DFT results

Formula & Symmetry & Theory & Remark & net spin moment [Bohr magnetons per atom] \\
\hline
In$_2$C$_4$As$_2$N$_2$H$_{16}$S$_7$ & C2/c, monoclinic & r2SCAN+rVV10 & - & 0.00 \\
MgZn2-type TmRu$_2$ & - & r2SCAN & 4f moments left out & 0.00 \\
NaB$_6$ & Pm$\bar{3}$m, cubic & r2SCAN & - & 0.00 \\
La3SiN & Pnma & r2SCAN & - & 0.14 \\
RbReO$_4$ & I4$_1$/a, tetragonal & HSE06 & - & 0.00 \\
Mg$_2$Mn$_3$O$_8$ & C2/m, monoclinic & r2SCAN+U & - & 0.00 \\
ScFeGe & P$\bar{6}$2m, hexagonal & r2SCAN & - & 0.00 \\
Sr2PdHg & Fm-3m & r2SCAN+rVV10 & - & 0.00 \\
Ti2WPd & Fm-3m & r2SCAN & - & 0.00 \\
InMoO4 & Cmmm & r2SCAN+U & the magnetic order is undecided & 0.17 \\
BaAuSi & P2$_1$3, cubic & r2SCAN & - & 0.00 \\
CaCr(PO$_4$)$_2$ & C2/m, monoclinic & r2SCAN+U & the magnetic order is undecided & 0.17 \\
SrTi(AsO$_4$)$_2$ & C2/m, monoclinic & r2SCAN & - & 0.00 \\
Sc4BiS2 & R-3m & r2SCAN & - & 0.00 \\
SnO$_2$ & Fdd2, orthorhombic & r2SCAN+rVV10 & - & 0.00 \\
Sc$_3$AlO$_6$ & R$\bar{3}$, rhombohedral & HSE06 & - & 0.00 \\
CuMg30AlO32 & P4/mmm & HSE06 & - & 0.00 \\
Y$_3$TaN$_4$ & Cmmm, orthorhombic & r2SCAN & - & 0.00 \\
Sr$_2$Ti$_6$O$_{11}$N$_2$ & Cm, monoclinic & r2SCANh & - & 0.00 \\
La$_3$Mg$_7$Tl$_4$ & C2/m, monoclinic & r2SCAN & - & 0.00 \\
Ga$_4$SiSb$_2$Te & I$\bar{4}$2m, tetragonal & r2SCAN+rVV10 & - & 0.00 \\
MgSb$_2$O$_6$ & P4$_2$/mnm, tetragonal & HSE06 & - & 0.00 \\
Cu$_4$Te$_5$Se & Pmmn, orthorhombic & r2SCAN & - & 0.00 \\
Ta$_2$MnB$_2$ & P4/mbm, tetragonal & r2SCAN & - & 0.00 \\